When wurtzite AlN with 50% Sc on the cation sublattice, the Sc atoms occupying only every other basal plane (unstrained Al24Sc24N48 supercell) is calculated with r2SCAN+rVV10, the mean BEC of Sc perpendicular to c is 3.22 e, the mean transverse (Born) effective charge Z*T of Sc for displacement and polarization along c is 3.08 e, the mean BEC of Al perpendicular to c is 2.61 e, the mean transverse (Born) effective charge Z*T of Al for displacement and polarization along c is 2.79 e, the mean BEC of N perpendicular to c is -2.91 e and the mean transverse (Born) effective charge Z*T of N for displacement and polarization along c is -2.94 e. When t-HfO2:Sc (P42/nmc) with 6.25% Sc on the cation sublattice and 1.56% charge-compensating V_O on the O sublattice (film constrained in plane to the (111) net of the polar phase, biaxially strained by -2%, own lowest-energy orientation, alloy modeled by one Hf30Sc2O63 SQS) is calculated with r2SCAN+rVV10 (remark: the tetragonal cell is distorted, and is tetragonal only on average), the average Born effective charge of Sc is 3.94 e, the average Born effective charge of Hf is 5.18 e and the average Born effective charge of O is -2.59 e. We ran r2SCAN+rVV10 on Sc-doped m-ZrO2 (P21/c), 6.25 cat% Sc, with 1.56% compensating O vacancies (film constrained in plane to the (001) net of the polar phase, biaxially strained by -1%, own lowest-energy orientation, alloy modeled by one Zr30Sc2O63 SQS) and found that its average Born effective charge of Sc is 3.91 e, its average Born effective charge of Zr is 5.28 e and its average Born effective charge of O is -2.64 e. We ran r2SCAN+rVV10 on monoclinic (P21/c) ZrO2 with Sc on 12.5% of the cation sites and Ta on 12.5% of the cation sites (stress-free, one quasi-random Zr24Sc4Ta4O64 cell) and found that its average Born effective charge of Sc is 4.00 e, its average Born effective charge of Zr is 5.31 e, its average Born effective charge of Ta is 6.31 e and its average Born effective charge of O is -2.64 e. When t-Hf0.5Zr0.5O2:Sc (P42/nmc) with 12.5% Sc on the cation sublattice and 3.12% charge-compensating V_O on the O sublattice (fully relaxed, single Hf14Zr14Sc4O62 SQS) is calculated with r2SCAN+rVV10, the average Born effective charge of Sc is 3.91 e, the average Born effective charge of Hf is 5.28 e, the average Born effective charge of Zr is 5.37 e and the average Born effective charge of O is -2.66 e. When t-Hf0.5Zr0.5O2:Sc (P42/nmc) with 12.5% Sc on the cation sublattice and 3.12% charge-compensating V_O on the O sublattice (film constrained in plane to the (111) net of the polar phase, biaxially strained by -2%, own lowest-energy orientation, alloy modeled by one Hf14Zr14Sc4O62 SQS) is calculated with r2SCAN+rVV10, the average Born effective charge of Sc is 3.89 e, the average Born effective charge of Hf is 5.25 e, the average Born effective charge of Zr is 5.36 e and the average Born effective charge of O is -2.65 e. We ran r2SCAN+rVV10 on monoclinic (P21/c) HfO2 with Sc on 6.25% of the cation sites, compensating vacancies on 1.56% of the O sites and uncompensated vacancies on 1.56% of the O sites (stress-free, one quasi-random Hf30Sc2O62 cell) and found that its average Born effective charge of Sc is 3.98 e, its average Born effective charge of Hf is 5.05 e and its average Born effective charge of O is -2.57 e. We ran r2SCAN+rVV10 on tetragonal (P42/nmc) ZrO2 doped with Sc on 6.25% of the cation sites, with compensating vacancies on 1.56% and uncompensated vacancies on 1.56% of the O sites (fully relaxed, single Zr30Sc2O62 SQS) and found that its average Born effective charge of Sc is 4.03 e, its average Born effective charge of Zr is 5.37 e and its average Born effective charge of O is -2.73 e. When Sc/Nb co-doped tetragonal HfO2 (P42/nmc) with 3.12% Sc and 3.12% Nb on the cation sites (fully relaxed, single Hf30ScNbO64 SQS) is calculated with r2SCAN+rVV10, the average Born effective charge of Sc is 4.04 e, the average Born effective charge of Hf is 5.29 e, the average Born effective charge of Nb is 6.03 e and the average Born effective charge of O is -2.64 e. We ran r2SCAN+rVV10 on ZrO2 (polar orthorhombic, No. 29) doped with Sc on 3.12% of cation sites and F on 1.56% of anion sites (fully relaxed, single Zr31ScO63F SQS) and found that its average Born effective charge of Sc is 4.00 e, its average Born effective charge of Zr is 5.36 e, its average Born effective charge of O is -2.68 e and its average Born effective charge of F is -1.55 e. When Sc-doped m-ZrO2 (P21/c), 6.25 cat% Sc, with 1.56% compensating O vacancies (fully relaxed, single Zr30Sc2O63 SQS) is calculated with r2SCAN+rVV10, the average Born effective charge of Sc is 3.90 e, the average Born effective charge of Zr is 5.27 e and the average Born effective charge of O is -2.63 e. We ran r2SCAN+rVV10 on polar orthorhombic (Pca21) Hf0.5Zr0.5O2 with Sc on 6.25% of the cation sites and compensating vacancies on 1.56% of the O sites ((001) film at -1% biaxial strain, one quasi-random Hf15Zr15Sc2O63 cell) and found that its average Born effective charge of Sc is 3.93 e, its average Born effective charge of Hf is 5.22 e, its average Born effective charge of Zr is 5.31 e and its average Born effective charge of O is -2.63 e.